Calculated properties

| Crystal | Space group | Method | Remark | Result |
|---|---|---|---|---|
| AgCuHgGeSe4 | I-4 | r2SCAN+rVV10 | - | bulk modulus 61 GPa |
| Zn2AuGaTe4 | I-42m | r2SCAN | - | shear modulus 23 GPa; Young's modulus 61 GPa |
| Lu2AgAsTe2 | R-3m | r2SCAN+rVV10 | - | net moment 0.00 μB per atom |
| Ta$_{5}$Au intermetallic | P4/mmm | r2SCAN | - | volume 17.9 Å³ per atom |
| β-MnTe$_{2}$O$_{5}$ | - | r2SCAN+U, with HSE06's ε∞ | - | static permittivity 14.8 |
| Na3NdAs | P4/nmm | r2SCAN | 4f moments left out | net moment 0.00 μB per atom |
| lead selenide (PbSe$_{4}$) | P1 | r2SCAN+rVV10 | - | net moment 0.00 μB per atom |
| Ti2InN | P63/mmc | r2SCAN | - | mean ε2 of the transitions between bands from 800 to 2500 nm 29.1; mean absorption of a small sphere in water from 700 to 1350 nm 4.8 μm² per μm³; mean absorption of a small sphere in water from 400 to 700 nm 14.9 μm² per μm³ |